Calculated properties

Within r2SCAN+D4, orthorhombic BiCuSeCl2 in Cmcm is found to have a theoretical density of 6.14 g/cm³ and an energy relative to competing phases of 40 meV per atom.

Within r2SCAN, SrSb2S2 in C2/m is found to have a magnetization M of 0.00 μ_B/atom.

Within r2SCAN+rVV10, orthorhombic thallium strontium copper iodide (TlSrCuI4) in Pnma is found to have a volume per atom of 37.1 Å³/atom.

alpha-Li3Sb was studied in r2SCAN with independent particles and r2SCAN's gap, where absorption reaches 1 per μm (remark: by direct transitions alone, 1.47 eV above the indirect gap), where its absorption onset (α = 1 μm⁻¹) equals 2.33 eV.

Within a calculation of effective masses (r2SCAN on HSE06's structure, without spin-orbit coupling), cubic perovskite PbGeO3 is found to have a r²SCAN mean hole effective mass m_h* of 0.61 mₑ, an electron density-of-states effective mass of 0.18 mₑ, an electron effective mass in the lightest direction of 0.18 mₑ, an electron effective mass in the heaviest direction of 0.18 mₑ, a CB to CB+1 separation ΔE at the CBM k-point of 5.00 eV and a hole density-of-states effective mass of 2.23 mₑ.

trigonal lutetium indium oxide (Lu2In4O9) in P-3c1 was studied in an optimally tuned hybrid (PBE-based, with a spin-orbit correction), where its offset of the lowest direct gap above the band gap, calculated with the optimally tuned hybrid equals 0.00 eV.

hexagonal rhenium hydride (Re3H) in P6322 was studied in phonons alone in r2SCAN, at 300 K, where its electron mean free path λ at 300 K (r2SCAN) equals 5.3 nm.

Re3BeAlSi4 in Imm2 was studied in r2SCAN, where its theoretical density equals 10.28 g/cm³ and its cohesive energy per atom equals 5.85 eV/atom.

monoclinic AsSeBr in P21/m was studied in vdW-DF-cx, where its theoretical density equals 4.97 g/cm³ and its energy relative to competing phases equals -25 meV per atom.

delafossite AgScO2 in R-3m was studied in r2SCAN+rVV10, where its theoretical density equals 5.63 g/cm³, its energy relative to competing phases equals -24 meV per atom and its cohesive energy per atom equals 5.80 eV/atom.

H2S in Fmm2 was studied in HSE06, where its magnetization M equals 0.00 μ_B/atom.

Within r2SCAN, LiAlS2 in R-3m is found to have a formation energy of -1.41 eV/atom.

trigonal Sr2H3I in P-3m1 was studied in r2SCAN+rVV10, where its volume per atom equals 19.5 Å³/atom.

Within r2SCAN, monoclinic sodium holmium titanium oxide (NaHoTi2O6) in Pm is found to have a volume per atom of 10.9 Å³/atom.

cubic lithium magnesium palladium germanide (LiMgPdGe) in F-43m was studied in r2SCAN, where its formation energy equals -0.53 eV/atom.

brannerite-type CdV2O6 in C2/m was studied in r2SCAN+rVV10, where its mean refractive index change per unit pressure equals 12.09 10⁻³ per GPa, its maximum stress-optic coefficient equals 18.98 per TPa, its maximum acousto-optic figure of merit M_2 for longitudinal waves equals 32.08 10⁻¹⁵ s³/kg and its largest Brillouin scattering figure of merit n⁷p²/ρv equals 1793 10⁻⁹ m² s/kg.

monoclinic Cs2S2O3·H2O in C2/m was studied in HSE06, where its calculated band gap E_g equals 5.59 eV.

Within PBE, Li3InH in Pm-3m is found to have a theoretical density of 3.16 g/cm³, an energy relative to competing phases of 98 meV per atom, a cohesive energy per atom of 2.13 eV/atom and an electronic DOS g(E_F) of 0.27 per eV per atom.

monoclinic NaI3Br3 in Cm was studied in HSE06, where its calculated direct band gap equals 1.88 eV.

Within r2SCAN+rVV10, from the optical spectrum, trigonal Y2SeI2 in P-3m1 is found to have a plasma frequency of the Drude term of 2.04 eV.

Within PBE with independent particles and HSE06's gap, rhombohedral Li2Sr2As2Te in R-3m (gap: HSE06, wavelength: 589, thickness: 500) is found to have an IPA optical dielectric constant of 8.10.

Within r2SCAN, orthorhombic LiAsO2 in Iba2 is found to have a formation energy of -1.72 eV/atom.

tetragonal Th2COCl2 in P-4m2 (temperature: 300) was studied in Boltzmann equation in PET-MAD, on a structure that the potential relaxed and DFT didn't, where its MLIP-BTE ⟨κ_lat⟩ at 300 K equals 3.99 W/m·K, its phonon thermal conductivity in the direction of highest conductivity at 300 K from Boltzmann transport calculations with an ML potential equals 5.38 W/m·K, its lattice contribution to the thermal conductivity at 300 K, minimized over direction (Boltzmann equation, ML interatomic potential) equals 1.22 W/m·K, its ratio of maximum to minimum directional lattice thermal conductivity at 300 K from the Boltzmann transport equation with a machine learning interatomic potential equals 4.41, its isotropic average of κ_l at 300 K in the absence of isotopic disorder (MLFF-based Boltzmann transport calculation) equals 4.01 W/m·K and its phonon ⟨Γ/ω⟩ at 300 K (MLIP, BTE) equals 2.3 %.

Within r2SCAN+rVV10, PdPt2S6 in P-3m1 is found to have a volume per atom of 18.5 Å³/atom.

CaPdF4 in I4/mcm was studied in r2SCAN, where its G-modulus equals 35 GPa and its modulus of elasticity equals 92 GPa.

CsOH in Cmc21 was studied in at 0 K, r2SCAN, where its maximum r_ij^S equals 2.89 pm/V, its maximum clamped electro-optic figure of merit n³r equals 13.5 pm/V and its n³r^S/ε in the optimum orientation (ε ∥ applied field) equals 1.11 pm/V.

Within r2SCAN, rhombohedral SrTeO3 in R3c is found to have a theoretical density of 5.23 g/cm³, an energy relative to competing phases of 78 meV per atom and a cohesive energy per atom of 4.55 eV/atom. When SrTeO3 (phase not stated) is measured, the density is 4.82 g/cm³.

Within DD-r2SCANH with spin-orbit coupling, tetragonal WSBr4 in I4 is found to have a calculated band gap E_g of 2.87 eV.

monoclinic potassium molybdenum rhenium sulfide (K2Mo5ReS6) in Pm was studied in r2SCAN+rVV10, where its volume per atom equals 20.5 Å³/atom.

monoclinic intermetallic LiBa2Bi3 in P21/m was studied in r2SCAN+rVV10, where its theoretical density equals 6.78 g/cm³, its cohesive energy per atom equals 3.13 eV/atom and its electronic DOS g(E_F) equals 0.453 per eV per atom.

Within rev-vdW-DF2, trigonal Tl2GeAs2S6 in P-3 is found to have a formation energy of -0.29 eV/atom.

Within at 0 K, r2SCAN+rVV10, rhombohedral SrPbSeS in R3m is found to have a maximum r_ij^S of 1.08 pm/V, a constant-strain EO figure of merit n³r in the most favorable direction of 20.6 pm/V and a maximum clamped n³r/ε (ε along the applied field) of 1.01 pm/V.